Computed values

r2SCAN predicts that CN2Ta3W in Imm2 has a ρ of 15.49 g/cm³, a mean nearest-neighbour distance of 2.148 Å, an a of 4.380 Å, a b lattice parameter of 4.386 Å, a unit-cell parameter c of 8.558 Å and a mean radius of the first coordination shell around the tantalum site of 2.194 Å.
PBEsol predicts that Pt2Ag3 in I4/mmm (remark: without LO-TO splitting) has an ω_max(Γ) of 185 cm^-1.
r2SCAN predicts that LaNaO6Ru2 in P4/mmm has a cell volume per atom of 12.0 Å3/atom.
r2SCAN gives MoTa6W in I4/mmm (+1% biaxial (110) strain at constant perpendicular cell length) a mean nearest-neighbour distance of 2.826 Å, a min. Mo–1NN distance of 2.808 Å and a longest Mo–X distance (X = first-shell neighbor) of 2.808 Å.